binary-encounter-Bethe (BEB) theory on G0W0 levels//ωB97X-D3(BJ) predicts that gaseous Mn(O2CH) (name: (formato)manganese) (remark: not checked against measurements) has a total electron ionization cross section at 8 eV of 0.0627 Å², a total electron ionization cross section at 10 eV of 0.403 Å², a total electron ionization cross section at 12 eV of 0.769 Å², a total electron ionization cross section at 15 eV of 1.65 Å², a total electron ionization cross section at 20 eV of 3.32 Å² and a total electron ionization cross section at 30 eV of 5.81 Å².
binary-encounter-Bethe (BEB) theory on G0W0 levels//ωB97X-D3(BJ) predicts that gaseous Ti(OiPr)3 (name: triisopropoxotitanium) (remark: not checked against measurements) has a total electron ionization cross section at 8 eV of 0.0784 Å², a total electron ionization cross section at 10 eV of 0.262 Å², a total electron ionization cross section at 12 eV of 1.34 Å², a total electron ionization cross section at 15 eV of 4.61 Å², a total electron ionization cross section at 20 eV of 12.5 Å² and a total electron ionization cross section at 30 eV of 23.9 Å².
binary-encounter-Bethe (BEB) theory on G0W0 levels//ωB97X-D3(BJ) predicts that gaseous ZrClBr (name: bromochlorozirconium) (remark: not checked against measurements) has a total electron ionization cross section at 8 eV of 0.0616 Å², a total electron ionization cross section at 10 eV of 0.593 Å², a total electron ionization cross section at 12 eV of 1.40 Å², a total electron ionization cross section at 15 eV of 3.89 Å², a total electron ionization cross section at 20 eV of 7.21 Å² and a total electron ionization cross section at 30 eV of 10.9 Å².
binary-encounter-Bethe (BEB) theory on Hartree-Fock orbitals with an ωB97M-V threshold gives gaseous As(NH2)(NHtBu)2 (name: aminobis(tert-butylamino)arsine) (remark: not checked against measurements) a total electron ionization cross section at 8 eV of 0.0838 Å², a total electron ionization cross section at 10 eV of 0.568 Å², a total electron ionization cross section at 12 eV of 1.32 Å², a total electron ionization cross section at 15 eV of 3.73 Å², a total electron ionization cross section at 20 eV of 10.4 Å² and a total electron ionization cross section at 30 eV of 20.6 Å².
binary-encounter-Bethe (BEB) theory on G0W0 levels//ωB97X-D3(BJ) gives gaseous Rh(NMe2)2 (name: bis(dimethylamido)rhodium) (remark: not checked against measurements) a total electron ionization cross section at 8 eV of 0.202 Å², a total electron ionization cross section at 10 eV of 1.51 Å², a total electron ionization cross section at 12 eV of 3.11 Å², a total electron ionization cross section at 15 eV of 5.85 Å², a total electron ionization cross section at 20 eV of 11.3 Å² and a total electron ionization cross section at 30 eV of 18.8 Å².
binary-encounter-Bethe (BEB) theory on Hartree-Fock orbitals with an ωB97M-V threshold predicts that gaseous MnCp(CO)(PF3) (name: carbonyl(cyclopentadienyl)(trifluorophosphine)manganese) (remark: not checked against measurements; a ground state's spin is unsure) has a total electron ionization cross section at 8 eV of 0.140 Å², a total electron ionization cross section at 10 eV of 0.578 Å², a total electron ionization cross section at 12 eV of 1.40 Å², a total electron ionization cross section at 15 eV of 2.57 Å², a total electron ionization cross section at 20 eV of 5.55 Å² and a total electron ionization cross section at 30 eV of 11.7 Å².
binary-encounter-Bethe (BEB) theory on G0W0 levels//ωB97X-D3(BJ) predicts that gaseous Si(OH)(OEt)2 (name: diethoxo(hydroxo)silicon) (remark: not checked against measurements) has a total electron ionization cross section at 8 eV of 0.00626 Å², a total electron ionization cross section at 10 eV of 0.225 Å², a total electron ionization cross section at 12 eV of 0.613 Å², a total electron ionization cross section at 15 eV of 2.27 Å², a total electron ionization cross section at 20 eV of 6.42 Å² and a total electron ionization cross section at 30 eV of 12.9 Å².
binary-encounter-Bethe (BEB) theory on Hartree-Fock orbitals with an ωB97M-V threshold gives gaseous Zr(NMe2)3(O2CH) (name: tris(dimethylamido)(formato)zirconium) (remark: not checked against measurements) a total electron ionization cross section at 8 eV of 0.0488 Å², a total electron ionization cross section at 10 eV of 0.643 Å², a total electron ionization cross section at 12 eV of 1.60 Å², a total electron ionization cross section at 15 eV of 3.95 Å², a total electron ionization cross section at 20 eV of 10.1 Å² and a total electron ionization cross section at 30 eV of 20.0 Å².
binary-encounter-Bethe (BEB) theory on G0W0 levels//ωB97X-D3(BJ) gives gaseous ZrF2(NMe2) (name: (dimethylamido)difluorozirconium) (remark: not checked against measurements) a total electron ionization cross section at 8 eV of 0.208 Å², a total electron ionization cross section at 10 eV of 0.667 Å², a total electron ionization cross section at 12 eV of 1.26 Å², a total electron ionization cross section at 15 eV of 2.38 Å², a total electron ionization cross section at 20 eV of 5.45 Å² and a total electron ionization cross section at 30 eV of 9.99 Å².